With RPBE//rev-vdW-DF2, we obtain for Ir(CH2CHCH2)3(a) → Ir(CH2CHCH2)2(a) + CH2CHCH2(a) on Ir(111) precovered with 5.6 × 10¹⁴ CO/cm² (in-plane cell area 1.61 nm²) (remark: the barrier may be too high, as the path starts above the reactants' lowest state; no saddle was found on the path; it binds differently on the clean surface; the clean surface's value is doubtful) a change in peak energy of the proposed reaction pathway from the clean surface, both referenced to the gas phase of 0.38 eV.